ordered Cd0.5Hg0.5Se (Imma) was studied in DFT-PBEsol, where its density of states within about 0.4 eV of the Fermi energy equals 0.259 states/eV per atom and its ΔE relative to the P4/mmm configuration equals 2.796 meV/atom. TaSe2 (P-6m2) (+3.6% shear strain between [1-100] and [0001]) was studied in r2SCAN+D3(BJ), where its density of states within about 0.4 eV of the Fermi energy equals 0.637 states/eV per atom. LaCuSb2O7Cl (P4/mmm) was studied in WC (remark: doubtful: the average over energy may be far from the value at the Fermi level itself, and can even change the other way), where its density of states within about 0.4 eV of the Fermi energy equals 0.478 states/eV per atom. TaV2Ni6Zn3 (Cmmm) was studied in BEEF-vdW, where its density of states within about 0.4 eV of the Fermi energy equals 0.709 states/eV per atom. Si9C7 (P3m1) (at 2 GPa) was studied in r2SCAN+rVV10, where its density of states within about 0.4 eV of the Fermi energy equals 0.188 states/eV per atom. TiFeB2 (P2_1/c) was studied in DFT-PBEsol, where its density of states within about 0.4 eV of the Fermi energy equals 0.656 states/eV per atom, its spin polarization near EF equals -22.44 % and its maximum atom-resolved spin moment equals 1.216 μB. Within DFT-PBEsol, MgPd4O8 (R-3m) (+1.2% shear strain between [11-20] and [1-100]) (remark: doubtful: the cells may differ in a second way, such as a distortion that only some of them made, so their differences needn't come from the stated change) is found to have a density of states within about 0.4 eV of the Fermi energy of 0.527 states/eV per atom. HfTi2Fe3Rh3Ga3 (Imm2) (at the lattice parameters of HfTi2Fe3Co3Ga3) was studied in BEEF-vdW, where its density of states within about 0.4 eV of the Fermi energy equals 0.231 states/eV per atom.